Simulation summary

We ran DFT-LDA on a 2D form of CuO and found that its average DOS within approximately ±0.2 eV of the Fermi level is 0.664 states/eV per atom.
When Ga2In2PSb3 (R3m) is calculated with DFT (PBE), the average DOS within approximately ±0.2 eV of the Fermi level is 0.089 states/eV per atom.
When bcc Fe (b.c.c. input cell) is calculated with DFT (PBE), the net magnetic moment μ is 2.2 Bohr magnetons per atom. In the lab, it shows a saturation moment per atom of 2.221 μB.
When MoSTe (F-43m) is calculated with PET-MAD-S 1.6 (machine-learned potential), the cell volume per atom is 22 Å^3/atom.